DFT results

We ran DFT-HSE06 on the point defect Y$_{i}$ in Si-I (charge +2, spin 1/2, about C3v symmetry, nucleus: Si with 4 Si at 2.35 to 2.36 Å, 4.55 Å from the atom with the most spin, mean of 3 alike) and found that its Voronoi atomic spin population ρ is 0.005 electrons, its site-projected net spin of s character (PAW sphere) is 0.002 electrons and its site-projected net spin of p character (PAW sphere) is 0.001 electrons.